Computed values

Task: estimate the r²SCAN result for a TaIr contact to InAlP2 (001).
Answer: interface energy 0.86 J/m²

Q: What does r²SCAN+rVV10 with HSE06 band edges give for Ta5Si3 (101) deposited on ZnGeN2 (010) (remark: this method failed a lab check: a barrier's change between two metals on one substrate)?
A: The electron barrier is 0.93 eV and the hole barrier is 2.34 eV.

Task: estimate the r²SCAN+rVV10 result for a film of PdAs2 (110) on CaO (100).
Answer: shortest distance across 1.90 Å and interface dipole 2.14 eV

Q: What does r²SCAN+rVV10 give for an Ir (001) coating on TiO2 (110) (brookite type) (remark: this method failed a lab check: a work of adhesion's change between two substrates)?
A: The work of separation is 1.49 J/m², the work of adhesion (at most twice the metal's surface energy) is 1.49 J/m² and the contact angle is 125 degrees.

Q: What does r²SCAN give for the interface between largely disordered La3Mo and a-Al2O3 (remark: a learned potential made the glass; this method failed its lab check)?
A: The effective work function is 3.320 eV.

Task: estimate the r²SCAN with hybrid band edges result for a-In0.8Ti0.2O1.6 deposited on GaN (remark: a learned potential made the glass; this method failed a lab check: barrier for electrons).
Answer: electron barrier -1.044 eV

Task: estimate the r²SCAN+rVV10 result for a film of W5Si3 (100) on HfO2 (001) [Pbca] (remark: this method failed a lab check: work of separation).
Answer: work of separation 1.59 J/m²

Task: estimate the HSE06+SOC result for Si0.375Ge0.53125Sn0.09375/Si0.125Ge0.875 on Ge(001).
Answer: electron barrier from the first layer into the second 0.091 eV, hole barrier from the first layer into the second -0.062 eV, computed first layer's gap 0.783 eV and computed second layer's gap 0.811 eV

Q: What does r²SCAN with hybrid band edges give for a-BaO deposited on 4H-SiC (remark: a learned potential made the glass)?
A: The hole barrier is 0.663 eV.

Task: estimate the r²SCAN+rVV10 result for a film of TiAl (001) on CaCd2As2 (10-11).
Answer: shortest distance across 2.54 Å and interface dipole 1.23 eV

Q: What does r²SCAN+rVV10 give for a film of HfO2 (001) [Pbca] on Ni (100) (remark: this method missed its lab check)?
A: The static permittivity of the film's bulk crystal along the normal is 18.9 and the electronic permittivity of the film's bulk crystal along the normal is 4.77.

Task: estimate the r²SCAN result for Sn in place of Ge or Si at the interface of CoSi2(001) on Si0.5Ge0.5(001) (0.81×10¹⁴ per cm²) (remark: an idealized interface; this method failed its lab check).
Answer: shift of the electron barrier (doped less clean) 0.00 eV